{"formula": "Nb₆Pt₃Cu₂Ni", "sg": "C2/m", "xc": "PBEsol", "near-Fermi-level density of states (DOS, window half-width ≈ 0.4 eV) [states/eV per atom]": 0.692, "G_VRH [GPa]": 86.05, "polycrystalline Young's modulus (Hill) [GPa]": 228.6, "ω_max(Γ) of the simulation cell [cm^-1]": 264.1, "mixing enthalpy with respect to P4/mmm Nb₂PtNi and P4/mmm Nb₂PtCu [meV/atom]": -2.384, "VRH Poisson's ratio": 0.328}
{"formula": "Ba3SrSSe3", "sg": "Pmmm", "xc": "r2SCAN", "crystallographic density Dx [g cm⁻³]": 4.641, "⟨dNN⟩ [Å]": 3.219, "lattice parameter a [Å]": 4.591, "unit cell dimension b [Å]": 6.515, "unit cell dimension c [Å]": 9.192, "mean separation ⟨d⟩ between barium and its 6 closest neighbors [Å]": 3.266}
{"formula": "Mg₂ZnNi", "sg": "P4/mmm", "xc": "rMS-RPBEl", "E_f [eV/atom]": -0.08}
{"formula": "Ti2MoC2Si", "sg": "P63mc", "xc": "N12", "atomic volume [Å³/atom]": 11.4}
{"formula": "ZrW2N3", "sg": "R32", "case": "on the lattice of TiW2N3", "xc": "SCAN", "near-Fermi-level density of states (DOS, window half-width ≈ 0.4 eV) [states/eV per atom]": 0.311}
{"formula": "Zn7Se2Te5", "sg": "R3m", "xc": "PBEsol", "remark": "without LO-TO splitting", "highest-frequency Γ mode without LO–TO splitting [cm^-1]": 227}
{"formula": "ordered InP₀.₄As₀.₆", "sg": "Cm", "case": "at 3 GPa", "xc": "HSE06", "remark": "without LO-TO splitting", "highest-frequency Γ mode without LO–TO splitting [cm^-1]": 342}
{"formula": "CsLiSnF6", "sg": "P312", "xc": "LDA", "atomic volume [Å³/atom]": 16.8}